Simulation summary

At the HSE06-D3(BJ)//r2SCAN+rVV10 level, the etch step (*O)2ZrF2 + H2O(g) → (*O)ZrF2(OH)···*OH (H2O adding across the Zr-O back bond; once the site has reacted with 1 HF; Zr in place of the reacting Si atom; the site also has a dative bond to *OH) on low-cristobalite SiO2(101) carrying 4.9 single silanol (≡Si–OH) sites per nm² (1.63 nm² cell) (remark: r2SCAN+rVV10 missed its lab check on barriers) shows an activation energy from the adsorbed state of 0.79 eV, a ΔE‡ measured from the separated reactants of -0.08 eV and a backward activation energy Ea,b of 0.06 eV.
According to ωB97M-V//r2SCAN+rVV10 with a CCSD(T) cluster correction, the reaction Cl* + H* → HCl(g) (recombinative desorption; both atoms leave one Si atom) with both atoms from the first of two neighbouring top atoms that aren't dimerised (SiH-Cl and SiH-H) on otherwise H-covered silicon(001)-2×1, strained by −1.5% in-plane (2.29 nm² cell) (remark: r2SCAN+rVV10 missed its lab check on barriers) has an E_act of 2.93 eV and an Eb,rev referenced to the adsorbed products of 0.61 eV.
According to r2SCAN+rVV10, the reaction C2H5* → H* + C2H4(g) (β-hydride elimination; the group's β H atom goes to a surface Ge atom that is two bonds from its site) at the two atoms of one dimer (Ge-C2H5 and Ge-H) on Ge(001)-(2×1), bare except at the reaction site (2.56 nm² cell) (remark: not checked against measurements) has an E_act of 1.81 eV, an Eb,rev referenced to the adsorbed products of 0.53 eV and an overall kinetic barrier for reaction and desorption (largest cumulative climb between any state and a later one) of 1.97 eV.
According to rev-vdW-DF2//r2SCAN+rVV10, the etch step (*N)2SiF2 + HCOOH(g) → (*N)SiF2(OCHO) + *NH (HCOOH breaking the Si-N back bond; once the site has reacted with 1 HF; the site also has a dative bond to *NH2) on β-Si3N4(0001) surface with 6.0 NH2 groups and 6.0 NH groups per nm² (1.50 nm² cell) (remark: r2SCAN+rVV10 missed its lab check on barriers) has an activation energy from the adsorbed state of 3.26 eV and a ΔE‡ measured from the separated reactants of 2.46 eV.
According to ωB97M-V//r2SCAN+rVV10, the reaction O-H* + Hf(NMe2)4 → O-Hf(NMe2)3* + HNMe2 (first ligand exchange) on 4H-SiC(0001), with one OH on each top Si atom (0.98 nm² cell) (remark: r2SCAN+rVV10 missed its lab check on barriers; a barrierless path may exist; a lower path may exist; on the hexagonally stacked one of this polytype's two terraces) has an activation energy from the adsorbed state of 0.21 eV and an apparent barrier referenced to separated reactants of -0.71 eV.
At the r2SCAN+rVV10 level, the etch step (*GeCl)(*Si)2SiCl + HCl(g) → (*Si)2SiCl2 + *GeHCl (HCl breaking the Si-Ge dimer bond) on Cl/Si0.5Ge0.5(100)-(2×1) at a coverage of one Cl on each dimer atom (at the Si that starts bonded to Cl at 2.05, Si at 2.34, Si at 2.36 and Ge at 2.47 Å, whose 2.47 Å bond breaks, 1.22 nm² cell) (remark: this method missed its lab check on barriers; one random arrangement of the alloy) shows an activation energy from the adsorbed state of 1.69 eV, a ΔE‡ measured from the separated reactants of 1.52 eV, a backward activation energy Ea,b of 1.63 eV and an overall barrier height (largest energy of any state relative to any preceding state) of 1.69 eV.
At the optB88-vdW//r2SCAN+rVV10 level, the reaction [C4H9S]* + Hf(NO3)4 → NO3* + [C4H9S]Hf(NO3)3 at a full inhibitor layer of butanethiol (bound by BuSH → C4H9S* + ½ H2; 5.7 per nm²) on clean (0001) facet of Ru (1.57 nm² cell) (remark: not checked against measurements; from a constrained structure, not a true saddle; the adsorbed precursor is ionized, so this holds only at about one per cell) shows an activation barrier from the adsorbed state of 4.12 eV.
According to RPBE//r2SCAN+rVV10, the reaction H* + H* → H2(g) (recombinative desorption) at neighbouring atoms of two dimers in one row (Si-H and Si-H) on H-terminated Si(001)-(2×1) with a single Sb atom as the dimer partner of the first atom (no H on Sb, 2.36 nm² cell) (remark: r2SCAN+rVV10 missed its lab check on barriers) has an E_act of 2.14 eV, an Eb,rev referenced to the adsorbed products of 0.03 eV and an overall kinetic barrier for reaction and desorption (largest cumulative climb between any state and a later one) of 2.14 eV.
According to ωB97M-V//r2SCAN+rVV10, the etch step *Hf + *NH2 + HF(g) + NH3(g) → *Hf-F + NH3(g) + NH3(g) (HF turning NH2 into NH3, with NH3 as the proton's relay) on aminated (001) surface of monoclinic HfO2, with 3.8 bridging NH2 and 3.8 bridging OH per nm² (1.06 nm² cell) (remark: not checked against measurements; a lower path may exist; the surface is metastable, as it has a lower form) has an activation energy from the adsorbed state of 0.12 eV, an energy of the TS referenced to the separated reactants of -1.16 eV and a reverse barrier height referenced to the adsorbed products of 0.76 eV.
According to HSE06-D3(BJ)//r2SCAN+rVV10, the reaction C2H5* + H* → C2H6(g) (recombinative desorption) at two bonded surface atoms (Ga-C2H5 and N-H) on otherwise bare GaN(10-10) (1.32 nm² cell) (remark: r2SCAN+rVV10 missed its lab check on barriers) has an E_act of 2.45 eV and an Eb,rev referenced to the adsorbed products of 1.05 eV.
According to r2SCAN+rVV10, the etch step *WI3 + *I → WI4(g) (the W is an adatom, and takes I from the terrace) on I-covered W(110) (3.5 I atoms per nm² on the terrace) (1.13 nm² cell) (remark: not checked against measurements; other bonds change too) has an E_act of 0.37 eV and a reverse barrier height referenced to the adsorbed products of 0.03 eV.
According to RPBE//r2SCAN+rVV10, the reaction O-H* + InMe3 → O-InMe2* + CH4 (first ligand exchange) on hydroxylated bixbyite In2O3(111) (3.4 bridging OH nm⁻²) (1.78 nm² cell) (remark: r2SCAN+rVV10 missed its lab check on barriers) has an activation energy from the adsorbed state of 0.44 eV, an apparent barrier referenced to separated reactants of 0.43 eV, an Ea,rev (from an intermediate) of 1.21 eV and an overall kinetic barrier for reaction and desorption (largest cumulative climb between any state and a later one) of 0.47 eV.
At the r2SCAN+rVV10 level, the reaction Ru(PhEt)(Et-chd·H)* + H2 → Ru(Et-chd·H)(H2)* + PhEt (with further changes of bonds) on O-Ru(PhEt)(Et-chd·H)* on a-Al2O3 (7.2 OH per nm²), formed by reaction of Ru(PhEt)(Et-chd) with O-H* (1.11 nm² cell) (remark: not checked against measurements; a higher saddle may lie on the way; a lower path may exist; one patch of a glass that a learned potential made; the slab has a lower form) shows an activation barrier from the adsorbed state of 0.27 eV and a transition-state energy referenced to the reactants at infinite separation of 0.16 eV.